Computed values

r2SCAN meta-GGA run on marcasite-type OsP2(010) slab, 14.7 Å thick finished: surface formation energy = 2.02 J m⁻²
r2SCAN meta-GGA run on D0a TaNi3(100) slab, 8.5 Å thick (remark: doubtful: it includes the strain energy of another functional's geometry) finished: surface formation energy = 2.52 J m⁻²
PET-OMAD-S (machine-learned potential) run on ZnBi (Pbca), (001) surface, 12.4 Å film finished: surface formation energy = 0.17 J m⁻²
GGA-PBE run on Li2TaSbO6(11-20) slab (R-3, #148), 10.4 Å thick finished: surface formation energy = 1.23 J m⁻²
r2SCAN meta-GGA run on LaFeSi(100) slab (P4/nmm, #129), 10.1 Å thick (remark: doubtful) finished: surface formation energy = 1.46 J m⁻²
r2SCAN meta-GGA run on RuRhAl2(110) slab (P4/mmm, #123), 4.2 Å thick finished: surface formation energy = 2.48 J m⁻²
r2SCAN meta-GGA run on L12 Pt3Zn (Pm-3m), (111) surface, 8.9 Å film (remark: doubtful: it includes the strain energy of another functional's geometry) finished: surface formation energy = 1.51 J m⁻²
CHGNet 0.3.0 (machine-learned potential) run on Pb3Sn(0001) slab (P63/mmc, #194), 8.5 Å thick finished: surface formation energy = 0.18 J m⁻²
DFT-LDA run on LaTeF (P4/nmm), (100) surface, 10.6 Å film (remark: doubtful: it includes the strain energy of another functional's geometry) finished: surface formation energy = 0.79 J m⁻²
GGA-PBE run on ZnIn2(101) slab (I4/mcm, #140), 10.5 Å thick (remark: doubtful: it includes the strain energy of another functional's geometry) finished: surface formation energy = 0.43 J m⁻²
GGA-PBE run on AlSb(100) slab (I-4m2, #119), 10.9 Å thick finished: surface formation energy = 0.37 J m⁻²
GGA-PBEsol run on MoN(11-20) slab (P63/mmc, #194), 4.2 Å thick finished: surface formation energy = 2.68 J m⁻²
SevenNet-l3i5+D3(BJ) (machine-learned potential) run on HfZrO4(010) slab (P21/m, #11), 3.6 Å thick finished: surface formation energy = 1.15 J m⁻²
MACE-MPA-0 (machine-learned potential) run on AlInN2 (R-3m), (11-20) surface, 9.2 Å film finished: surface formation energy = 1.32 J m⁻²
GGA-PBEsol run on Na2ZnGeO4(010) slab (C2221, #20), 7.7 Å thick finished: surface formation energy = 1.05 J m⁻²
PET-OMat-S (machine-learned potential) run on ThNi (Pnma), (100) surface, 6.9 Å film finished: surface formation energy = 1.39 J m⁻²
MS2 run on MnBi(11-20) slab (P63/mmc, #194), 6.3 Å thick (remark: doubtful: it includes the strain energy of another functional's geometry) finished: surface formation energy = 0.96 J m⁻²
PET-OMat-S (machine-learned potential) run on ZrTiN (Pmn21), (100) surface, 4.7 Å film finished: surface formation energy = 2.12 J m⁻²
PET-OMat-S (machine-learned potential) run on HfZrN2(11-20) slab (P-6m2, #187), 6.3 Å thick finished: surface formation energy = 1.89 J m⁻²
PBE+D3(BJ) run on In3AsSb2(010) slab (Imm2, #44), 20.3 Å thick (remark: doubtful: it includes the strain energy of another functional's geometry) finished: surface formation energy = 0.55 J m⁻²
r2SCAN+rVV10 run on W4Mo(100) slab (C2/m, #12), 12.9 Å thick (remark: doubtful: it includes the strain energy of another functional's geometry) finished: surface formation energy = 4.11 J m⁻²
PET-OMAD-S (machine-learned potential) run on PbSnSSe (R3m), (11-20) surface, 12.8 Å film finished: surface formation energy = 0.33 J m⁻²
PBE+D3 run on MgGeN2(11-20) slab (P3m1, #156), 8.0 Å thick (remark: doubtful: it includes the strain energy of another functional's geometry) finished: surface formation energy = 1.42 J m⁻²
r2SCAN meta-GGA run on gamma-SnF2(001) slab, 10.2 Å thick (remark: doubtful: it includes the strain energy of another functional's geometry) finished: surface formation energy = 0.17 J m⁻²
MACE-MPA-0 (machine-learned potential) run on Ru2CoNi(110) slab (Pmmm, #47), 6.3 Å thick finished: surface formation energy = 2.16 J m⁻²
MACE-MPA-0 (machine-learned potential) run on alpha-quartz SiO2(0001) slab, 7.3 Å thick finished: surface formation energy = 2.20 J m⁻²; vs expt.: SiO2 (quartz, P3121): mean surface energy 0.78 J/m² (powder)
DFT-LDA run on PtCu(110) slab (P4mm, #99), 3.9 Å thick finished: surface formation energy = 2.39 J m⁻²
GGA-PBE run on Ta2C(11-20) slab (R-3m, #166), 4.6 Å thick (remark: doubtful: it includes the strain energy of another functional's geometry) finished: surface formation energy = 3.36 J m⁻²
MACE-MPA-0+D3(BJ) (machine-learned potential) run on YTaO4 (P21), (001) surface, 16.1 Å film finished: surface formation energy = 2.12 J m⁻²
RPBE run on LiAgCl2(110) slab (P4/mmm, #123), 13.3 Å thick (remark: doubtful: it includes the strain energy of another functional's geometry) finished: surface formation energy = -0.09 J m⁻²
WC run on LiMg2Ag (Fm-3m), (110) surface, 7.1 Å film (remark: doubtful: it includes the strain energy of another functional's geometry) finished: surface formation energy = 0.88 J m⁻²
r2SCAN meta-GGA run on Cs2PdI6(100) slab (I4/mmm, #139), 8.9 Å thick finished: surface formation energy = 0.13 J m⁻²